Simulation summary

## c-BAs, Mo on the B site (Mo_B), net charge -1 per defect, number density 1 x 10^20/cm^3, scattering by free charge carriers excluded
r²SCAN + T-matrix and Boltzmann transport results
remark: this method missed its lab check on dopants that give free carriers
300 K lattice thermal conductivity with phonon MFPs boundary-limited to 20 nm: 17.2 W m-1 K-1
300 K lattice thermal conductivity with phonon MFPs boundary-limited to 100 nm: 42.0 W m-1 K-1
300 K lattice thermal conductivity with phonon MFPs boundary-limited to 1000 nm: 75.2 W m-1 K-1